{"compound": "Y9Zr4Rh4Sb13", "space_group": "Imm2", "method": "PBEsol", "formation energy [eV per atom]": -1.10}
{"compound": "NiPt3Si2", "space_group": "P-62m", "method": "r2SCAN", "formation energy [eV per atom]": -0.64}
{"compound": "Cu2BeS2", "space_group": "P-4m2", "method": "HSE06", "formation energy [eV per atom]": -0.49}
{"compound": "LaOsSn", "space_group": "C2/m", "method": "r2SCAN", "formation energy [eV per atom]": -0.39}